r²SCAN+rVV10 predicts that the band of the Ge-Si stretch of SiH2 bonded to C and Ge (one mode per cell) at the reacting site after the step SiH3CH3(g) → SiH2CH3* + H* (at neighbouring atoms of two dimers in one row (bare Ge and bare Ge)) on bare Si(001)-2×1 (slab model with a cell area of 2.4 nm²) (remark: the product may have lower forms) has a ν̃_harm of 350 cm⁻¹ and a ν̃_harm with H replaced by ²H of 337 cm⁻¹.